monoclinic GaIn2Cd3P3Se3 (Cm, monoclinic), at 3 GPa
functional: HISS+SOC
calculated energy gap: 2.02 eV

orthorhombic AlB2As3 (Imm2, orthorhombic)
functional: r2SCAN+D4
calculated energy gap: 0.80 eV